yttrium aluminum silicide (Y6AlSi2) (Immm); DFT (r2SCAN); magnetisation: 0.014 T; spin polarisation at Fermi level: -4 %
MnC6O6N2H6S2F6 (P-1); r²SCAN+U+rVV10; magnetisation: 0.17 T
Y-W-Fe compound YWFe11 (Imm2); DFT (r2SCAN); magnetisation: 1.74 T; spin polarisation at Fermi level: 7 %
rubidium zinc fluoride (Rb3Zn2F9) (R-3c); DFT (r2SCAN); magnetisation: 0.11 T; spin polarisation at Fermi level: -100 %
SrY6OsBr12 (R-3); r²SCAN+rVV10; magnetisation: 0.037 T; spin polarisation at Fermi level: -100 %
Fe-Sn compound Fe3Sn (I4/mmm); DFT (r2SCAN); magnetisation: 1.65 T; spin polarisation at Fermi level: -47 %; vs measured: Fe3Sn (P63/mmc): saturation magnetisation = 1.48 T (300 K)
UGe3S6 (P21/m); r²SCAN+rVV10; magnetisation: 0.10 T
Ni3MoTe4 (P-43m); DFT (r2SCAN); magnetisation: 0.10 T; spin polarisation at Fermi level: -66 %
Ta-Cr-Fe compound TaCrFe4 (P-3m1); DFT (r2SCAN); magnetisation: 0.79 T; spin polarisation at Fermi level: 22 %
CaLa9Cr5Ti5O30 (P1); r²SCAN+U; magnetisation: 0.019 T
Sc-Ni compound ScNi7 (P-6m2); DFT (r2SCAN); magnetisation: 0.44 T; spin polarisation at Fermi level: -77 %
barium protactinium selenide (BaPa2Se5) (I4/mcm); r²SCAN+rVV10; magnetisation: 0.11 T; spin polarisation at Fermi level: 100 %
TlCoOsO6 (P312); r²SCAN+U; magnetisation: 0.11 T; spin polarisation at Fermi level: 54 %
Hf5Ti (Imm2); DFT (r2SCAN); magnetisation: 0.019 T; spin polarisation at Fermi level: -3 %
sodium gold plutonium sulfide (Na4AuPu3S8) (C2/m); DFT (r2SCAN); magnetisation: 0.43 T; spin polarisation at Fermi level: 19 %
Fe-Rh-Pt compound Fe4Rh3Pt (Pmma); DFT (r2SCAN); magnetisation: 1.78 T; spin polarisation at Fermi level: -75 %
Mn-Fe compound Mn3Fe (Pmmm); DFT (r2SCAN); magnetisation: 1.22 T; spin polarisation at Fermi level: -34 %
Hf-Cr-Fe compound Hf2Cr3Fe (C2/m); DFT (r2SCAN); magnetisation: 0.33 T; spin polarisation at Fermi level: 26 %
CuCr3(PO4)4 (Pm); r²SCAN+U; magnetisation: 0.32 T
Co-Ni-In compound CoNi14In (Amm2); DFT (r2SCAN); magnetisation: 0.72 T; spin polarisation at Fermi level: -70 %
iron cobalt zinc nitride (Fe2CoZnN) (P4/mmm); DFT (r2SCAN); magnetisation: 1.29 T; spin polarisation at Fermi level: -64 %
Li6Zr6HCl18 (P1); DFT (r2SCAN); magnetisation: 0.018 T
AgPt(PO4)2 (P-1); DFT (r2SCAN); magnetisation: 0.074 T; spin polarisation at Fermi level: -94 %
silver hafnium fluoride (Ag2HfF7) (C2/c); DFT (r2SCAN); magnetisation: 0.098 T
nickel palladium fluoride (NiPd2F9) (P321); r²SCAN+U; magnetisation: 0.075 T
silver copper iridium oxide (AgCuIrO4) (Imma); DFT (r2SCAN); magnetisation: 0.13 T; spin polarisation at Fermi level: -60 %
La-Y-Au-Zn compound LaYAuZn (P4mm); DFT (r2SCAN); magnetisation: 0.023 T; spin polarisation at Fermi level: -7 %
Ni2ScSnO6 (R3); r²SCAN+U; magnetisation: 0.33 T; spin polarisation at Fermi level: 100 %
Ca5Ga2N4 (Cmce); DFT (r2SCAN); magnetisation: 0.042 T; spin polarisation at Fermi level: 69 %
Hf2TiFe3 (P4/mmm); DFT (r2SCAN); magnetisation: 0.030 T; spin polarisation at Fermi level: 39 %
lithium scandium plutonium selenide (Li4Sc3PuSe8) (R-3m); DFT (r2SCAN); magnetisation: 0.17 T
Ag3WBr2Cl6 (C2/m); r²SCAN+U+rVV10; magnetisation: 0.039 T; spin polarisation at Fermi level: 100 %